First-principles data

* ordered CdS₀.₇₅Se₀.₂₅ in C2/m: OFR2 (remark: doubtful: the gap is so narrow that the bands may be crossed or inverted) calculated smallest direct gap 0.135 eV
* Rb2PoCl6 in I4/m, (101) surface, 11.9 Å film: HSEsol calculated smallest direct gap 4.431 eV
* CaCuO₂ in Cmcm, (001) face, film thickness 3.8 Å: HSE06 calculated smallest direct gap 1.540 eV
* ordered Cd₀.₇₅Hg₀.₂₅Se in Pmn2₁, (110) face, film thickness 11.3 Å: HISS calculated smallest direct gap 2.199 eV